ωB97X-D3(BJ) run on PtF6 + H2O2 → Pt(OOH)F5 + HF (gas-phase protonolysis) (remark: a species has a lower, rearranged form) finished: r_Pt–O (new bond in product 1) = 2.06 Å, BO_Mayer(Pt–O) of the new bond in product 1 = 0.50, first product's Hirshfeld charge on platinum = 0.88 e
r2SCAN run on V2N (divanadium nitride) (P-31m), vacancy-mediated migration of platinum, occupying the V lattice site, associated with a missing V atom finished: Bader charge of Pt in the lowest-energy configuration = -0.76 e, m_Pt, lowest-energy state = 0 Bohr magnetons, relaxation volume in the lowest-energy state = 0.1 Å^3, d_min(Pt-N) in the lowest-energy configuration = 2.10 Å, d_min(Pt-V) in the lowest-energy configuration = 2.63 Å
PBEsol on HSE06 geometries run on hexagonal lanthana, (Zr_La + Y_La) complex, charge 0, spin 1/2, about Cs symmetry, nucleus: La with 7 O at 2.38 to 2.68 Å, 4.0 Å from the atom with the most spin, mean of 2 alike (remark: this charge is never the stable one; the isotropic part lacks core polarization) finished: isotropic part of the ¹³⁹La hyperfine tensor = 16.2 MHz, anisotropic HF constant b of ¹³⁹La (defined by A∥ = a + 2b) = 0.40 MHz
ωB97M-V/C-PCM//B3LYP-D4 run on the aqueous cleavage of the Si-O bond of Si(OH)3-OH by acid hydrolysis with H3O⁺, no further explicit waters, etchant at 1 mol/L, associative path (remark: this method missed its lab check; the change with temperature is unreliable; with so few waters the barrier may be far off) finished: log10 k (Eyring, per bond, k in s⁻¹, 80 °C, 1 M etchant) = 7.2, log10 k (Eyring, per bond, k in s⁻¹, 160 °C, 1 M etchant) = 8.1
r2SCAN+rVV10 run on a-SiO2 (4.1 OH/nm²), reaction O-H* + O-BF2* → (O)2BF* + HF (later ligand exchange; following O-H* + BF3 → O-BF2* + HF; the grafted B is bonded to one O and one OH of the surface), in-plane supercell area of 1.45 nm² (remark: this method missed its lab check on barriers; one patch of a glass that a learned potential made) finished: activation energy = 0.98 eV, backward activation energy from the adsorbed product complex = 0.59 eV
r2SCAN ΔSCF on r2SCAN+rVV10 geometries run on surface-hydroxylated m-ZrO2(-111) (4.5 OH_br/nm²), C atom (bonded to 2 H, N and C; one of 4 alike) of intact adsorbed Zr(NEtMe)4, adsorbed at an areal density of 0.75/nm² (remark: its lab check passed, but had no case like this; a bond of the surface opens) finished: EB(C 1s) (adsorbate-free surface E_vac = 0, calibrated to one experimental line) = 289.87 eV
HSE06 on r2SCAN geometries run on amorphous oxide of In and Zn in the atomic ratio 2:1, O atom (bonded to 3 In and 1 Zn; 2.99 Å from the defect) at interstitial H (charge -1; as H on metal; nearest metals Zn at 1.7 Å, In at 2.1 Å, In at 3.0 Å, Zn at 3.3 Å and In at 3.9 Å) (remark: such values missed their lab check; a learned potential made the glass; usually not the lowest form at this charge) finished: ¹⁷O QCC (C_Q) = 3.28 MHz
rev-vdW-DF2 run on Si2Cl6 adsorbed on Si-terminated IrSi(011) (axes b < a < c) precovered with 3.8 PF3 per nm², in-plane cell area 1.57 nm² finished: Bader net charge Q_ads = 0.03 e, change in work function due to adsorption = -0.07 eV, highest harmonic vibrational frequency of the adsorbate = 593 cm-1
ωB97M-V/SMD//B3LYP-D4 run on the aqueous oxidation of the Si-H bond of SiH2(SiH3)-H (a cluster model of silicon) by H2SO5, 3 further explicit waters, etchant at 1 mol/L, its parts already together, one-step oxidation (remark: this method missed its lab check) finished: ΔG(separated reactants → reactant complex) at 25 °C = 31.3 kJ mol⁻¹, free energy of the product complex with respect to the isolated reactants at 25 °C = -402.5 kJ mol⁻¹
ωB97M-V//ωB97X-D3(BJ) run on product complex of the gas-phase abstraction Rh(cod)Cp + F → Rh(cyclo[CH2CH2CHCHCH2CHCHCH])Cp + HF, doublet; cod: 1,5-cyclooctadiene (remark: not checked against measurements) finished: enthalpy relative to the separated reactants at 298 K = -222.6 kJ mol⁻¹
G0W0@ωB97X-D3(BJ)//ωB97X-D3(BJ) run on gaseous Si(tBu)F2, name: (tert-butyl)difluorosilicon (remark: not checked against measurements) finished: EB of occupied level 1 (numbered from the HOMO, degenerate levels grouped) = 8.7 eV, EB of occupied level 2 (numbered from the HOMO, degenerate levels grouped) = 11.1 eV, EB of occupied level 3 (numbered from the HOMO, degenerate levels grouped) = 11.8 eV, EB of occupied level 4 (numbered from the HOMO, degenerate levels grouped) = 12.4 eV, EB of occupied level 5 (numbered from the HOMO, degenerate levels grouped) = 13.6 eV, EB of occupied level 6 (numbered from the HOMO, degenerate levels grouped) = 14.1 eV
RPBE//r2SCAN+rVV10 run on bare α-Al2O3(0001), reaction Al(SCH3)2* + CH3SH(g) → Al(SCH3)3* + H* (on O) at a top Al atom (originally bonded to 3 O), 1.37 nm² cell (remark: not checked against measurements) finished: reaction energy of the ligand's uptake = -1.70 eV
r2SCAN with half a core hole run on amorphous oxide of In and Ga in the atomic ratio 2:1, O atom (neighbours In at 2.04 Å (which has 5 O), In at 2.15 Å (6 O), In at 2.31 Å (6 O)), pristine structure from quench run 3, 1 eV line broadening, absolute energy scale set by the measured peak of ZnO (remark: such values missed their lab check; a learned potential made the glass) finished: onset energy of the oxygen K-edge NEXAFS spectrum at the 0.25 Mb level = 530.78 eV, O K-edge absorption centroid position in the 528–548 eV window = 538.22 eV, E_peak (O K-edge XAS, peak 1 of 3) = 532.9 eV, hν at the 2nd of 3 O K-edge absorption maxima = 536.3 eV, O K-edge absorption peak energy (3rd of 3 peaks) = 539.1 eV
transition-state theory on PBEsol with r2SCAN+rVV10's prefactor run on O adatom on Au(100) (remark: the same calculation in r2SCAN+rVV10 missed its lab check on barriers; only a scale, as the barrier is under 3 kT) finished: rate constant k_hop(25 °C) per path, easiest direction = 5.2e+11 s⁻¹, rate constant k_hop(100 °C) per path, easiest direction = 7.9e+11 s⁻¹, rate constant k_hop(250 °C) per path, easiest direction = 1.3e+12 s⁻¹, rate constant k_hop(400 °C) per path, easiest direction = 1.7e+12 s⁻¹
G0W0@ωB97X-D3(BJ)//ωB97X-D3(BJ) run on gaseous B(iPr)Cl2, name: dichloro(isopropyl)borane finished: EB of occupied level 1 (numbered from the HOMO, degenerate levels grouped) = 11.2 eV, EB of occupied level 2 (numbered from the HOMO, degenerate levels grouped) = 11.6 eV, EB of occupied level 3 (numbered from the HOMO, degenerate levels grouped) = 12.0 eV, EB of occupied level 4 (numbered from the HOMO, degenerate levels grouped) = 12.4 eV, EB of occupied level 5 (numbered from the HOMO, degenerate levels grouped) = 12.5 eV, EB of occupied level 6 (numbered from the HOMO, degenerate levels grouped) = 13.2 eV
rev-vdW-DF2 run on clean Rh(111) surface, band of the C-O stretch of CO bonded to three Rh (one mode per cell) at the reacting site after the step Ni(CO)4 → Ni(CO)3* + CO*, in-plane cell area of 1.0 nm² (remark: such values missed their lab check in r2SCAN+rVV10; the product may have lower forms) finished: wave number (harmonic) = 1724 cm-1
HISS run on an As dangling bond (backed by one As, one Ga and one In) with added NH2 near the interface of Al2O3 on As-terminated In0.5Ga0.5As(001), 0.9 Å into the In0.5Ga0.5As from interface 1, the upper As-terminated (001) face of In0.5Ga0.5As against Al2O3 (remark: one site in one model; the site was built around H, so may be tight; a lower structure may be missing; the passivant also bonds to other atoms; its depth differs with its charge; not checked against measurements) finished: energy to remove the bound NH2 as a free radical, with EF at mid-gap of In0.5Ga0.5As = 2.76 eV, Eb (positive = bound) vs. free NH2 radical, EF = E_CBM of In0.5Ga0.5As = 2.34 eV
r2SCAN run on zircon-type hafnium orthosilicate, (V_Hf + P_Si) complex, defect charge of -1 (remark: such values missed their lab check, which had only other elements; the frozen core may make Hf's shifts 10 to 20% too large) finished: initial-state Hf 4f core-level shift ΔEB with respect to the perfect crystal for the atom at 2.7 Å from the defect centre = -0.53 eV, initial-state Hf 4f core-level shift ΔEB with respect to the perfect crystal for the atom at 3.7 Å from the defect centre = -0.95 eV, initial-state Hf 4f core-level shift ΔEB with respect to the perfect crystal for the atom at 4.1 Å from the defect centre = 0.01 eV, initial-state Hf 4f core-level shift ΔEB with respect to the perfect crystal for the atom at 5.5 Å from the defect centre = -0.58 eV
HSE06 run on an O vacancy near the interface of orthorhombic HfO2(100) on amorphous Al2O3, 4.6 Å into the orthorhombic HfO2 from interface 2, at a site bonded to 3 Hf (remark: one site in one model; this method missed its lab check) finished: Fermi contact coupling of 177Hf at the atom carrying the most spin, charge state -1 = -15.0 MHz
PBEsol at r2SCAN's lattice run on bixbyite indium(III) oxide, (Ti_In + C_O) complex, defect charge +1, C1 point symmetry finished: C–O bond length at the defect = 1.485 Å
rev-vdW-DF2//r2SCAN+rVV10 run on ZrCp(NMe2)3 adsorbed on fluorinated anatase TiO2(101), with 5.2 terminal F and 5.2 bridging F per nm², coverage 0.86 × 10¹⁴ cm⁻², molecular state (remark: not checked against measurements; the gap nearly closes, so it's sensitive to the cell and method) finished: adsorption energy E_ads (negative = exothermic) = -1.53 eV
rev-vdW-DF2 run on AlClF2 adsorbate on NiAl(100), Al-terminated (remark: this method missed its lab check) finished: E_ads (negative if bound) = -2.73 eV, formation energy (reference phases: Al(s), HCl(g), HF(g), H2(g)) = -6.21 eV
ωB97M-V/SMD//B3LYP-D4 run on HF2⁻-induced splitting of Ti(OH)2F-OTi(OH)3 (TiO2 model cluster) at its Ti–O bond under aqueous conditions, with 3 extra explicit water molecules and 1 M etchant, route where the new group first attaches to the metal (remark: this method missed its lab check; includes the metal's uptake of water; the metal may hold too few waters; forms with a further bridge, which can be much lower, were left out) finished: ΔG(separated reactants → reactant complex) at 25 °C = -12.2 kJ mol⁻¹, ΔG‡(TS1) vs. separated reactants (Ti–F formation, 25 °C) = -1.2 kJ mol⁻¹, ΔG(INT1) at 25 °C relative to separated reactants (scissile bond intact, incoming non-water ligand coordinated to the metal) = -46.8 kJ mol⁻¹, Gibbs free energy of TS2 (Ti–F bond formation) relative to the separated reactants at 25 °C = -22.0 kJ mol⁻¹, Gibbs free energy change at 25 °C from the separated reactants to the second intermediate, with the bond intact and a new non-water ligand on the metal center = -77.4 kJ mol⁻¹, G_rel of the 3rd TS (Ti-O bond-breaking step, T = 25 °C, zero at isolated reactants) = -23.3 kJ mol⁻¹
RPBE-D3(0) on r2SCAN+rVV10 geometries run on one Se atom on free-standing monolayer h-BN with a four-atom hole (one N and its three neighbours) whose 6 rim atoms are replaced by O (remark: barely checked against measurements; a site away from the opening is lower) finished: binding energy Eb at the lowest-energy site (with respect to the isolated atom, positive for binding) = 0.22 eV, ΔE_trap at the deepest site (relative to a pristine-sheet adatom, negative if trapped) = 0.18 eV
rev-vdW-DF2 run on dissociation of adsorbed Ni(CH2CHCH2) into adsorbed Ni(CH2CHCH) and H on Ni(111) (remark: this method missed its lab check) finished: intrinsic activation energy of the surface step, from the adsorbed reactant = 0.57 eV
HSE06 run on 4H-SiC (P63mc), Sc on Si's site next to interstitial F, 4H polytype, charge +1, spin 1/2, on the quasi-cubic site of Si, about Cs symmetry, nucleus: C with 3 Si at 1.86 to 1.88 Å and 1 Sc at 2.17 Å, with the most spin finished: isotropic HFCC for ¹³C = 65.0 MHz, dipolar part of the ¹³C hyperfine interaction, (A∥ − A_iso)/2 = 55.9 MHz, Voronoi atomic spin population ρ = 0.586 electrons, net s-electron spin within the atom's projector augmented-wave sphere = 0.020 electrons, integrated p spin density inside the atomic PAW sphere = 0.317 electrons
r2SCAN run on interstitial O near the interface of ZrO2/SiO2 on Si(001), 0.2 Å into the amorphous SiO2 from interface 3, the second interface of SiO2 with ZrO2, bonded to 1 O + 2 Zr at charge 0, bonded to 2 Zr at charge -2 (remark: one site in one model; shallow levels aren't counted; the defect moves or rebonds away from this site; its depth differs with its charge) finished: stable charge q for EV ≤ EF ≤ EC of Si = -2 e
LAK ΔSCF on r2SCAN geometries run on TiN(001)/m-ZrO2(010)/TiN(001) stack with 5.5 extra O atoms per nm², N atom (bonded to 4 Ti at 1.91 to 2.35 Å and 1 La at 2.35 Å; bonded to the added La; 0.3 Å into the electrode from the electrode's outer plane) at La on Ti's site (0.6 Å outside the electrode's outer plane) in a stack (remark: atoms' shifts narrowly missed their lab check; one small model of the interface) finished: N 1s core-level shift relative to the same atom in the defect-free structure = -0.45 eV
HSE06 run on ordered Ga0.75Al0.25P (P-43m), point defect Cu_Ga, ordered alloy (remark: this method missed its lab check on levels) finished: ZPL energy for electron capture by the -1 charge state = 1.29 eV, structural relaxation energy after a defect of charge -1 captures an electron = 0.16 eV, mean energy of the phonons coupled to electron capture by a center of charge -1 = 34 meV, lower-bound estimate of the Huang–Rhys parameter S for electron trapping in charge state -1 = 4.9, classical electron capture barrier for charge state -1 = 1.96 eV, emission peak energy for radiative electron capture in charge state -1 = 1.13 eV
RPBE + transition-state theory with a kT/h prefactor run on O vacancy near the interface of SiO2 on strain-relaxed Si0.25Ge0.75(001), 0.1 Å into the Si0.25Ge0.75 from interface 1, total charge 0, reaction: Si-Si + H2 → Si-H + H-Si (remark: one path at one site in one model; may include a change elsewhere in the stack; not checked against measurements) finished: log10(k_reverse [s⁻¹]) at 125 °C, incl. ZPE = -8.9, log10(k_reverse [s⁻¹]) at 400 °C, incl. ZPE = 0.3
r2SCAN+rVV10 with HSE06 band edges + a hydrogenic model with r2SCAN's band mass run on GaSb (gallium antimonide), point defect Cd_Ga, under the most favourable growth conditions for the dopant, Δμ_Cd = -0.16 eV and Δμ_Ga = -0.42 eV relative to the elemental phases (remark: an unsure finite-size correction; not checked against measurements) finished: ΔEf(q = 0) with the Fermi energy at the VBM = 0.70 eV
DD-PBE0 on HSE06 geometries run on wurtzite GaN (P63mc), In on Ga's site next to Mn on Ga's site, charge +1, spin 3/2, about C1 symmetry, nucleus: Ga with 4 N at 1.93 to 1.97 Å, 3.21 Å from the atom with the most spin finished: CQ(⁶⁹Ga) = 11.8 MHz, Voronoi atomic spin population ρ = 0.013 electrons